As4Se3S3, sheet by DFT (PBEsol) (remark: doubtful: it includes the strain energy of another functional's geometry) -> alloy formation energy referenced to the corresponding As2S3 and As2Se3 sheets 2.420 meV/atom